Simulation summary

Calculations on the reaction Ti-O + H2 → Ti-H + H-O of one molecule with one Ti-O bond in non-crystalline TiO₂ (state: pre-reaction complex, site: one bond selected for low TS energy, length: 1.83 Å, attacked Ti neighbours: 6 O, leaving O neighbours: 2 Ti, bond angle at leaving O: 146°) with r²SCAN+rVV10 (remark: a learned potential made the glass) yield a Bader charge on Ti at the site of attack of 2.32 e, a leaving O Bader charge of -1.08 e, a net Bader charge on the reacting molecule's attacking H of 0.00 e and a Bader charge on the transferred H atom of -0.01 e.
Calculations on the reaction Ti-O + H2O → Ti-OH + H-O of one molecule with one Ti-O bond in non-crystalline SrTiO₃ (at one 1.8 Å bond picked for a low transition state, with the attacked Ti bonded to 5 O, and the leaving O to 1 Ti and 3 Sr at angles of 100°, 100° and 106° to the bond, at the transition state) with r²SCAN+rVV10 (remark: a learned potential made the glass; other bonds change too; the attacked bond doesn't fully break; a higher saddle may lie on the way) yield a Bader charge on Ti at the site of attack of 2.29 e, a leaving O Bader charge of -1.34 e, a Bader charge of the molecule-derived O of -1.36 e and a Bader charge on the transferred H atom of 0.60 e.